Simulation summary

Calculations on a neutral Ta-on-Nb antisite in Ta2NbRh2Co7 (P4mm) (48-atom cell, from the pure elements) with r2SCAN meta-GGA yield a formation energy E_f of -0.28 eV. Calculations on a neutral Te vacancy (site 2 of 4) in Pb2SnSeTe2 (P1) (24-atom cell, from the pure elements) with PET-OMat-S (machine-learned potential) yield a formation energy E_f of 1.96 eV. With HSE06 hybrid DFT, we obtain for a neutral missing gallium atom in tetragonal GaSrSi (I41md, #109) (30 atoms per supercell, pure elements as reference) (remark: doubtful: it includes the strain energy of another functional's geometry) a formation energy E_f of 0.96 eV. With r2SCAN meta-GGA, we obtain for a neutral C vacancy in Zr4InC2S (P-6m2) (32-atom cell, from the pure elements) a formation energy E_f of 3.55 eV. With PET-OMat-S (machine-learned potential), we obtain for neutral uranium on the platinum site (next to 3 Al and 6 U) in hexagonal AlPtU (P-62m, #189) (27 atoms per supercell, pure elements as reference) a formation energy E_f of 1.94 eV. With TM, we obtain for neutral zirconium on the tellurium site in a sheet of ZrTeS4 (36 atoms per supercell, pure elements as reference) (remark: doubtful: it includes the strain energy of another functional's geometry) a formation energy E_f of -4.89 eV. Calculations on a neutral missing tungsten atom (site 1 of 3) in monoclinic ReW3S2Se6 (Pm, #6) (24 atoms per supercell, pure elements as reference) with HSE06 hybrid DFT (remark: doubtful: it includes the strain energy of another functional's geometry) yield a formation energy E_f of 5.60 eV. With HSE06 hybrid DFT, we obtain for neutral copper on the tantalum site in tetragonal Zn3Cu2Ta (P4/mmm, #123) (24 atoms per supercell, pure elements as reference) (remark: doubtful: it includes the strain energy of another functional's geometry) a formation energy E_f of 0.76 eV. Calculations on a neutral O interstitial in YSc2O4 (Cmcm) (42-atom cell, from the pure elements) with r²SCAN+D3(BJ)-ATM (remark: doubtful: it includes the strain energy of another functional's geometry) yield a formation energy E_f of -3.33 eV. Calculations on neutral gallium on the phosphorus site (site 6 of 6) in triclinic Al2Ga2P3As (P1, #1) (32 atoms per supercell, pure elements as reference) with r2SCAN meta-GGA (remark: doubtful) yield a formation energy E_f of 3.78 eV. Calculations on a neutral missing hafnium atom (next to 6 N) in trigonal Nb4Hf2CN5 (P3m1, #156) (48 atoms per supercell, pure elements as reference) with MACE-MPA-0 (machine-learned potential) yield a formation energy E_f of 3.08 eV. With r²SCAN+rVV10+SOC, we obtain for the neutral germanium self-interstitial in rhombohedral PbGe2Br6 (R-3m, #166) (36 atoms per supercell, pure elements as reference) (remark: doubtful: it includes the strain energy of another functional's geometry) a formation energy E_f of 2.42 eV. Calculations on a neutral Cd vacancy in CdAs2 (Pna21) (24-atom cell, Cd-rich) with r2SCAN meta-GGA yield a formation energy E_f of 2.44 eV. With GGA-PBEsol, we obtain for a neutral missing selenium atom in monoclinic Y6Te3Se2 (C2/m, #12) (33 atoms per supercell, pure elements as reference) a formation energy E_f of 4.31 eV. With GGA-PBEsol, we obtain for neutral interstitial nitrogen in trigonal Al3Cu2Rh (P-3m1, #164) (36 atoms per supercell, pure elements as reference) a formation energy E_f of 0.78 eV. Calculations on neutral chromium on the palladium site (site 2 of 5) in tetragonal Pd14CrTe (P4/mmm, #123) (32 atoms per supercell, pure elements as reference) with r2SCAN meta-GGA (remark: doubtful: it includes the strain energy of another functional's geometry) yield a formation energy E_f of 2.20 eV. With DFT-LDA, we obtain for neutral calcium on the bismuth site in hexagonal Bi3Ca5 (P63/mcm, #193) (32-atom supercell, Ca-rich conditions) (remark: doubtful: it includes the strain energy of another functional's geometry) a formation energy E_f of 0.91 eV. With rev-vdW-DF2, we obtain for a neutral missing sulfur atom (site 3 of 3) in monoclinic Sn3TiS4Te4 (Cm, #8) (24 atoms per supercell, pure elements as reference) (remark: doubtful: it includes the strain energy of another functional's geometry) a formation energy E_f of 0.38 eV. Calculations on neutral interstitial boron in hexagonal VS (P-6m2, #187) (36-atom supercell, S-rich conditions) with rVV10 (remark: doubtful: it includes the strain energy of another functional's geometry) yield a formation energy E_f of 4.20 eV. Calculations on a neutral Cu interstitial in Sc2Te3 (P-1) (30-atom cell, Te-rich) with GGA-PBEsol yield a formation energy E_f of 0.47 eV. With r²SCAN+D3(BJ), we obtain for a neutral missing oxygen atom (site 1 of 5) in orthorhombic Bi6Ca4O13 (Amm2, #38) (46 atoms per supercell, pure elements as reference) a formation energy E_f of 2.20 eV. With PET-OMat-S (machine-learned potential), we obtain for neutral aluminum on the copper site in tetragonal AlCuCr (P4/nmm, #129) (24 atoms per supercell, pure elements as reference) a formation energy E_f of 0.25 eV. With PBEsol+D3(BJ), we obtain for a neutral missing gallium atom (site 4 of 7) in triclinic Ga7NP2As4 (P1, #1) (28 atoms per supercell, pure elements as reference) (remark: doubtful: it includes the strain energy of another functional's geometry) a formation energy E_f of 3.40 eV. Calculations on neutral sulfur on the selenium site (site 1 of 6) in trigonal SnHfSSe3 (P3m1, #156) (36 atoms per supercell, pure elements as reference) with r²SCAN+D3(BJ)+SOC (remark: doubtful: it includes the strain energy of another functional's geometry) yield a formation energy E_f of -0.25 eV.